First-principles data

SiO2(101) (α-cristobalite, 4.9 single silanols/nm²), band of the O-H stretch of hydrogen-bonded OH bonded to Si (the lower in wavenumber of 2 such; one mode per cell) at the reacting site after the step Ru(chd)(CO)3 → Ru(chd)(CO)2* + CO (chd = 1,3-cyclohexadiene), cell area 1.6 nm²; r²SCAN+rVV10 (remark: not checked against measurements; the product may have lower forms); infrared intensity (per cell, field normal to the surface) 150 km/mol